DFT results

Ga2B4As3Sb3 (P3m1, No. 156)
functional: MN15-L
hole mass (harmonic mean over directions): 0.226 m_e

Zn6MgTe7 (R3m, No. 160), +1.5% (11-20) biaxial strain
functional: PBEsol
hole mass (harmonic mean over directions): 0.206 m_e
energy relative to the unstrained cell: 3.398 meV/atom
mean in-plane stress, positive in tension: 1.326 GPa

Ga2SeTe2 (Imm2, No. 44)
functional: HSE06
remark: doubtful
hole mass (harmonic mean over directions): 0.421 m_e

B2S2O9 (C2, No. 5), 6 GPa
functional: rev-vdW-DF2
hole mass (harmonic mean over directions): 2.350 m_e